Simulation summary

YZnAl (P63/mmc), -2.4% biaxial strain in the (0001) plane by PBEsol -> ΔE vs. the undeformed cell 11.82 meV atom⁻¹, mean in-plane stress σ∥ (positive = tensile) -4.168 GPa